DFT results

Q: What does r2SCAN meta-GGA give for Cu2TiSb (P4/mmm)?
A: The density of electronic states at εF is 0.42 per eV per atom.

Task: estimate the r2SCAN meta-GGA result for intermetallic MnNi2Pt (I-4m2, tetragonal).
Answer: Mn 3d orbital occupancy per atom 5.6, manganese 3d band centre (filled states only, Fermi level at zero) -2.96 eV, Ni 3d orbital occupancy per atom 8.8, nickel 3d band centre (filled states only, Fermi level at zero) -1.85 eV, Pt 5d orbital occupancy per atom 9.0 and platinum 5d band centre (filled states only, Fermi level at zero) -3.95 eV

Q: What does r²SCAN+rVV10 give for Sb2AsS4Cl (C2/m, monoclinic)?
A: The Cl NQCC (absolute value) is 10.2 MHz and the Cl NQR frequency ν_NQR (highest line) is 5.61 MHz.

Q: What does r²SCAN+rVV10 give for HgInSI (P3m1, trigonal)?
A: The In–S nearest-neighbor distance is 2.55 Å, the Hg–In nearest-neighbor distance is 2.66 Å and the Hg–I nearest-neighbor distance is 2.97 Å.

Task: estimate the r²SCAN+U result for cesium lithium plutonium chloride (CsLiPuCl5) (C2/c, monoclinic).
Answer: average volume per atom 33.8 A^3/atom

Task: estimate the r2SCAN meta-GGA result for intermetallic Mg2Zr3Pd3 (P63/mcm, hexagonal).
Answer: Zr NQCC (absolute value) 12.7 MHz, Zr NQR frequency ν_NQR (highest line) 3.51 MHz, EFG tensor eigenvalue Vzz for Pd -3.98 ×10²¹ V/m², quadrupole asymmetry parameter for palladium 0.07, Pd NQCC (absolute value) 63.5 MHz and Pd NQR frequency ν_NQR (highest line) 19.0 MHz

Q: What does r2SCAN meta-GGA give for KNaGdTaO5 (P4/nmm, tetragonal)?
A: The elastic constant C11 is 203 GPa, the elastic constant C12 is 39.9 GPa, the elastic constant C13 is 48.8 GPa, the elastic constant C33 is 120 GPa, the elastic constant C44 is 32.2 GPa and the elastic constant C66 is 33.8 GPa.

Q: What does r²SCAN+rVV10 shifted to the HSE06 gap give for C38H32F2N2Si2 (P-1, triclinic)?
A: The long-wavelength limit of the optical refractive index n∞ is 1.85, the high-frequency dielectric constant is 3.41, the n(589 nm) is 1.94, the long-wavelength Δn is 0.317, the birefringence Δn at 589 nm is 0.452 and the Abbe's number is 9.2.